Simulation summary

Crystal & Symmetry & System & Method & Result \\
\hline
InAlSb2 & P3m1 & +1.5% uniaxial strain along [11-20] & GGA-PBEsol & total energy per atom referenced to zero strain 1.436 meV per atom; uniaxial stress (tension positive) 0.966 GPa \\
GaInTe$_{2}$ & I222, no. 23 & (001)-plane biaxial strain: -4.5% & GGA-PBE & total energy per atom referenced to zero strain 20.23 meV per atom; mean biaxial stress (tension positive) -2.404 GPa \\
GeHfSi$_{3}$Ti & C2, no. 5 & -1% uniaxial strain parallel to [100] & PET-OMAD-S (machine-learned potential) & total energy per atom referenced to zero strain 1.233 meV per atom; uniaxial stress (tension positive) -2.609 GPa \\
HfN$_{3}$NbZr & Imm2, no. 44 & (100)-plane biaxial strain: +1.5% & SevenNet-0 (machine-learned potential) & total energy per atom referenced to zero strain 5.913 meV per atom; mean biaxial stress (tension positive) 5.355 GPa \\
AsIn$_{2}$P & Pmm2, no. 25 & (001)-plane biaxial strain: +4.5% & PET-OMAD-S (machine-learned potential) & total energy per atom referenced to zero strain 22.76 meV per atom; mean biaxial stress (tension positive) 2.856 GPa \\
hcp Ni & P6$_{3}$/mmc, no. 194 & (11$\bar{2}$0)-plane biaxial strain: -2.4% & ADP (force field) & total energy per atom referenced to zero strain 10.30 meV per atom; mean biaxial stress (tension positive) -6.042 GPa \\
Se$_{4}$SnZr & I$\bar{4}$, no. 82 & (110)-plane biaxial strain: +4.5% & SevenNet-0 (machine-learned potential) & total energy per atom referenced to zero strain 6.884 meV per atom; mean biaxial stress (tension positive) 0.814 GPa \\
Mo$_{3}$S$_{4}$Se$_{4}$W & Cm, no. 8 & +1.5% uniaxial strain parallel to [001] & MACE-MPA-0+D3(BJ) (machine-learned potential) & total energy per atom referenced to zero strain 1.921 meV per atom; uniaxial stress (tension positive) 2.078 GPa \\
L12 AgAu$_{3}$ & Pm$\bar{3}$m, no. 221 & (001)-plane biaxial strain: +0.5% & EAM (force field) & total energy per atom referenced to zero strain 0.230 meV per atom; mean biaxial stress (tension positive) 0.431 GPa \\
As$_{2}$In$_{6}$P$_{3}$Sb & P$\bar{4}$m2, no. 115 & [100], [001] shear strain component = +4.5% & GGA-PBEsol & total energy per atom referenced to zero strain 6.069 meV per atom; shear stress 1.565 GPa \\
Mo$_{2}$SeTe$_{3}$ & P$\bar{6}$m2, no. 187 & (0001) biaxial strain, ε$_{∥}$ = +1%, ε$_{⊥}$ = 0 & rev-vdW-DF2 & total energy per atom referenced to zero strain 2.245 meV per atom; mean biaxial stress (tension positive) 1.609 GPa \\
As$_{2}$CuIn$_{3}$Se$_{2}$ & P$\bar{4}$m2, no. 115 & +1.5% uniaxial strain parallel to [110] & PET-MAD-S 1.6 (machine-learned potential) & total energy per atom referenced to zero strain 0.710 meV per atom; uniaxial stress (tension positive) 0.600 GPa \\
As$_{2}$B$_{3}$Sb & P3m1, no. 156 & -0.8% uniaxial strain parallel to [0001] & MACE-MPA-0 (machine-learned potential) & total energy per atom referenced to zero strain 0.679 meV per atom; uniaxial stress (tension positive) -1.747 GPa \\
S$_{2}$Sn & - & nanosheet, biaxial strain ε$_{∥}$ = +3% & GGA-PBEsol & total energy per atom referenced to zero strain 18.08 meV per atom; average in-plane stress (tensile positive) 2.392 N/m \\
Co$_{12}$Mo$_{2}$NbTa & P$\bar{6}$m2, no. 187 & (0001)-plane biaxial strain: -0.5% & PET-OMat-S (machine-learned potential) & total energy per atom referenced to zero strain 0.916 meV per atom; mean biaxial stress (tension positive) -2.520 GPa \\
BCT-OZn & - & +1% uniaxial strain parallel to [001] & RPBE & total energy per atom referenced to zero strain 0.402 meV per atom; uniaxial stress (tension positive) 0.860 GPa \\